DFT results

hexagonal WC (space group P-6m2, #187), magnesium hopping between interstitial positions; optB86b-vdW on r²SCAN geometries (remark: not checked against measurements); in-plane migration barrier, (001) plane 2.79 eV; upper bound on the barrier to 3D long-range migration, Em 4.56 eV; E_sol of Mg at the highest saddle point (μ_Mg = E_bulk) 11.54 eV
Al(acac)I2 adsorbed on Al/Ir-terminated IrAl(110), acac: acetylacetonate; detailed balance with unit sticking on rev-vdW-DF2 (remark: this method missed its lab check on binding energies; some starts fell apart, so it may be short-lived); log10 of the desorption rate constant in s⁻¹ at 200 °C -5.3; log10 of the desorption rate constant in s⁻¹ at 300 °C -0.8; log10 of the desorption rate constant in s⁻¹ at 400 °C 2.3
elementary step SiBrI2* + * → SiI2* + Br* on NbSi2(10-12) with Si termination; r²SCAN+rVV10//rev-vdW-DF2 (remark: the same calculation in rev-vdW-DF2 missed its lab check); forward activation barrier from the adsorbed reactant 0.27 eV
clean Cu(111), N atom (bonded to 3 Cu of the surface) of adsorbed atomic N, θ = 1.14 nm⁻²; PBEsol ΔSCF on r²SCAN+rVV10 geometries; N 1s binding energy (referenced to the Fermi level, calibrated to one measured line) 396.01 eV
α-cristobalite SiO2 cut along the (101) plane and hydroxylated to 4.9 Q³ Si–OH groups per nm², etch step (*CH2)SiF2(CH3) + HCl(g) → *CH3 + SiClF2(CH3)(g) (HCl breaking the last Si-C back bond), simulation cell of 1.63 nm²; r²SCAN+rVV10; Si-Cl distance at the transition state (a bond that the reaction forms) 2.71 Å; C-H distance at the transition state (a bond that the reaction forms) 1.16 Å; scissile Cl–H bond length in the transition structure 2.00 Å; scissile Si–C bond length in the transition structure 2.20 Å
InGaZnO4 (amorphous), In atom (bonded to 6 O; 2.78 Å from the defect) at interstitial H (charge -1; as a hydroxyl; nearest metals Ga at 2.7 Å, In at 2.8 Å, In at 2.8 Å, Zn at 2.9 Å and In at 2.9 Å); HSE06 on r²SCAN geometries (remark: such values missed their lab check, which had only other elements; a learned potential made the glass; it may ionize in a larger cell; metals trap two of the electrons, and in HSE06 such forms are almost never as stable as charge +1); ¹¹⁵In C_Q 146 MHz
surface-hydroxylated m-HfO2(-111) (2.3 OH_t and 2.3 OH_br per nm²), N atom (bonded to 2 H and C, and to Hf of the surface; donating an H bond to O) of intact adsorbed BuNH2, θ = 0.76 nm⁻²; PBEsol ΔSCF on r²SCAN+rVV10 geometries (remark: its lab check passed, but had no case like this); N 1s BE (vs. E_vac of the adsorbate-free surface, one-point calibration to experiment) 404.55 eV
pair of neutral Ge and Zr atoms in vacuum, lowest electronic state found, unrestricted calculation; scalar-relativistic Hartree-Fock (remark: unlike r2SCAN's); 2M_S at R = 0.35 Å 2; 2M_S at R = 2.2 Å 4
wurtzite GaN with Sc on 29.2% of the cation sites, stress-free, one quasi-random Ga34Sc14N48 cell; GGA-PBEsol (remark: not checked against measurements); static dielectric constant in the c-plane, strain-clamped 11.13; static dielectric constant along c at fixed strain 13.42
H-passivated Si(110) surface with one H bonded to each top-layer Si, band of the Si-H stretch of SiH bonded to three Si (12 modes per cell), in-plane cell area of 1.3 nm²; rev-vdW-DF2; harmonic vibrational frequency (intensity-weighted average) 2065 1/cm
gas-phase dissociative ionization e⁻ + SiH3CH2SiH2Me → CH3SiH2CH2SiH2⁺ (rearranged) + H + 2 e⁻, parent molecule: 1,3-disilabutane; ωB97M-V//ωB97X-D3(BJ) (remark: not checked against measurements); 0 K thermochemical threshold energy 10.09 eV
gas-phase reaction [BeBr2]2 → 2 BeBr2; r²SCAN-D4//PBE0-D3(BJ) (remark: not checked against measurements); reaction enthalpy for dissociation at 298 K 98.8 kJ mol⁻¹